| formula | functional | remark | result |
|---|---|---|---|
| a-Nb0.9Ga0.1O2.4/InGaAs2 interface | r²SCAN with hybrid band edges | a learned potential made the glass; this method failed its lab check | conduction band discontinuity (Nb0.9Ga0.1O2.4 relative to InGaAs2) 1.681 eV; valence band discontinuity (hole barrier) 3.207 eV |
| Pmc2_1 ScAlN2(110) [wurtzite (10-10)] on top of Fd-3m germanium(110) | r²SCAN+rVV10 | - | work of separation per unit area 1.47 J/m^2; closest atomic contact across the interface 1.95 Å; dipole-induced potential shift at the interface -1.86 eV |
| Pnnm CuSe2(010) on Fddd Sc2S3(001) | r²SCAN+rVV10 | - | closest atomic contact across the interface 2.41 Å; dipole-induced potential shift at the interface 0.35 eV |
| I4_122 cadmium diarsenide (100) on top of R-3 ZnPdF6(01-12) | r²SCAN+rVV10 | - | work of separation per unit area 1.29 J/m^2; closest atomic contact across the interface 1.87 Å; dipole-induced potential shift at the interface -3.51 eV |
| I4_1/amd yttrium disilicide (101) contact to P-3m1 Ce2N2Se(01-11) | r²SCAN+rVV10 with HSE06 band edges | this method failed a lab check: a barrier's change between two metals on one substrate | electron barrier height 0.55 eV; hole barrier height 1.33 eV |
| titanium digermanide on top of gallium nitride (000-1) | r²SCAN with HSE06 band edges | this method failed its lab check | electron barrier height 0.84 eV; hole barrier height 2.32 eV |
| Fm-3m iridium(110) on top of C2/m niobium diarsenide (001) | r²SCAN+rVV10 | - | closest atomic contact across the interface 2.31 Å; ΔΦ (Ir relative to NbAs2) 0.96 eV |
| I4/mmm diplatinum silicide (100) on top of I-42d cadmium tin arsenide (100) | r²SCAN+rVV10 | - | closest atomic contact across the interface 2.43 Å; dipole-induced potential shift at the interface 0.74 eV |